DFT results

With vdW-DF2, we obtain for the monoclinic lanthanum dititanate(110) surface (space group No. 12) (17.3 Å film) an E_vac − E_VBM of 6.54 eV. With HISS, we obtain for the scheelite scandium vanadate(001) surface (13.2 Å film) an E_vac − E_VBM of 9.64 eV. With HISS, we obtain for the trirutile-type lithium hexafluorogermanate(101) surface (8.1 Å film) an E_vac − E_VBM of 11.58 eV. Calculations on the tetragonal SrInN(100) surface (space group No. 129) (3.8 Å film) with PBEsol yield an E_vac − E_VBM of 2.73 eV. With PBEsol, we obtain for the tetragonal K2MgSnTe4(100) surface (space group No. 121) (8.6 Å film) an E_vac − E_VBM of 5.57 eV. Calculations on the orthorhombic ordered Sc0.2In0.6Ga0.2N(100) surface (space group No. 44) (6.9 Å film) with HSE06 (remark: doubtful: the cells may differ in a second way, such as a distortion that only some of them made, so their differences needn't come from the stated change) yield an E_vac − E_VBM of 5.46 eV. With r2SCAN+SOC, we obtain for the (110) surface of ThIrBi (space group F-43m) (9.6 Å film) an E_vac − E_VBM of 3.54 eV. With r²SCAN, we obtain for the (010) surface of GaAl2As2Sb (space group Imm2) (6.2 Å film) an E_vac − E_VBM of 4.88 eV. With WC, we obtain for the rhombohedral BiAs3(0001) surface (space group No. 166) (3.7 Å film) an E_vac − E_VBM of 5.19 eV. With HSE06, we obtain for the (11-20) surface of CsMnVCl6 (space group P312) (9.5 Å film) an E_vac − E_VBM of 7.30 eV. Calculations on the orthorhombic strontium orthosilicate(010) surface (space group No. 70) (12.7 Å film) with mTASK yield an E_vac − E_VBM of 4.66 eV. Calculations on the (11-20) surface of MgLa2HfO6 (space group R-3) (11.4 Å film) with HISS yield an E_vac − E_VBM of 7.26 eV.